DFT results

[DFT-PBEsol] MoRu2Ni in P4/mmm: elastic Debye temperature = 526.7 K
[PET-OMat-S (machine-learned potential)] Hf₂N₂Se in No. 71: elastic Debye temperature = 305.1 K
[DFT (LDA)] AlCuAu₂ in No. 123: elastic Debye temperature = 210.7 K
[DFT (LDA)] AlRbPH in No. 186: elastic Debye temperature = 373.0 K
[DFT-PBEsol] LaAlSe2 in P21: elastic Debye temperature = 297.8 K
[PET-OMAD-S (machine-learned potential)] Cs2Sb2SSe3 in P1: elastic Debye temperature = 117.8 K
[DFT-HSE06] CuAg in No. 123: elastic Debye temperature = 264.5 K
[DFT-PBEsol] NaLiCa2AsP in Pmm2, 1 + 1 superlattice: elastic Debye temperature = 325.4 K
[PET-OMat-S (machine-learned potential)] Al₃InP₃Sb in No. 38: elastic Debye temperature = 350.6 K
[DFT-PBEsol] AgCu₃Cs₄ in No. 25: elastic Debye temperature = 104.1 K
[DFT-PBEsol] Cu₂MgBa in No. 166: elastic Debye temperature = 207.6 K
[PET-MAD-S 1.6 (machine-learned potential)] Rb2NaInI2Cl2 in P2/m: elastic Debye temperature = 138.6 K
[PET-MAD-S 1.6+D3(BJ) (machine-learned potential)] Cs4CuBr3 in Cmmm: elastic Debye temperature = 109.6 K
[DFT-PBEsol] AuTi₂C in No. 166: elastic Debye temperature = 371.6 K
[PET-OMAD-S (machine-learned potential)] PtRh3Cu2Al6 in I4mm: elastic Debye temperature = 383.6 K
[DFT-PBEsol] Nb2RuNi in P4/mmm: elastic Debye temperature = 363.1 K
[DFT-PBEsol] WAl2Cu in P4/mmm: elastic Debye temperature = 354.7 K
[DFT-PBEsol] Ta2S5 in C2/m: elastic Debye temperature = 203.6 K
[DFT-PBEsol] gallium phosphate in No. 20: elastic Debye temperature = 364.4 K
[DFT-PBEsol] Ru2CuAl in P4mm: elastic Debye temperature = 477.8 K
[DFT-PBEsol] Al₄NP₂As in No. 38: elastic Debye temperature = 491.4 K
[DFT-PBEsol] CdCu₂I₄ in No. 121: elastic Debye temperature = 141.4 K
[DFT-PBEsol] CdHgZn2Te4 in P-4m2: elastic Debye temperature = 179.1 K
[MACE-MPA-0 (machine-learned potential)] YLaRbKTe₂S₂ in No. 10: elastic Debye temperature = 214.2 K
[PET-OMAD-S (machine-learned potential)] Ga₂Ta₃B₂ in No. 71: elastic Debye temperature = 404.9 K
[DFT-HSE06] CdPdScBa in No. 160: elastic Debye temperature = 163.3 K
[PET-OMat-S (machine-learned potential)] Cd2Nb2S7 in C2/m: elastic Debye temperature = 190.3 K
[DFT-r2SCAN] Ag2CO3 in P21/m: elastic Debye temperature = 242.7 K
[HSE03] W₂Pt₂TiHf in No. 44: elastic Debye temperature = 296.4 K
[DFT-PBEsol] BiLi₂NaBr₆ in No. 148: elastic Debye temperature = 148.1 K
[DFT (LDA)] Si₃GeSn₂ in No. 119: elastic Debye temperature = 360.5 K
[DFT-PBEsol] scandium(III) sulfide in No. 15: elastic Debye temperature = 452.4 K